Calculated properties

Task: estimate the r2SCAN result for a neutral tin-site vacancy in triclinic KSnO₂ (space group P1̄) (Sn-rich limit).
Answer: formation energy 4.54 eV

Task: estimate the HSE06 result for monoclinic Zn₂TeCl₃ (space group P2₁/c).
Answer: calculated band gap 3.46 eV

Task: estimate the r2SCAN+rVV10 result for monoclinic PtHf₆Mo₁₁O₄₈ (space group Cm).
Answer: shear modulus 23 GPa and Young's modulus 57 GPa

Task: estimate the r2SCAN result for HfAl2 (space group Fd-3m).
Answer: root-mean-square Fermi velocity 3.73 10⁵ m/s, plasma frequency along a 2.23 eV, plasma frequency along b 2.23 eV and plasma frequency along c 2.23 eV

Task: estimate the PET-MAD, on structures that it relaxed and DFT didn't result for the (011̄5) surface plane of rhombohedral Ta₂NbC₂ (space group R3̄m) (remark: on (01−15), next to Ta).
Answer: barrier to splitting adsorbed H2O by a learned potential, which relaxed the structures 0.38 eV, transition-state energy for splitting H2O by a learned potential, which relaxed the structures -0.59 eV and energy of H2O's fragments side by side by a learned potential, which relaxed the structures -2.51 eV

Q: What does r2SCAN+rVV10 give for Nb2PdTe6 (space group C2/m)?
A: The shear modulus is 17 GPa and the Young's modulus is 43 GPa.

Q: What does G0W0 from r2SCAN give for cubic ZnBe₃Se₄ (space group P4̄3m) (start: r²SCAN)?
A: The least direct gap by G0W0 from r2SCAN is 4.22 eV and the excess of the least direct gap over the band gap by G0W0 from r2SCAN is 0.00 eV.

Q: What does r2SCAN+rVV10 with the RPA's correction give for a neutral Ag vacancy in Ag2Ga2SeS3 (space group C2)?
A: The energy of a vacancy of Ag with the RPA's correction is 1.12 eV.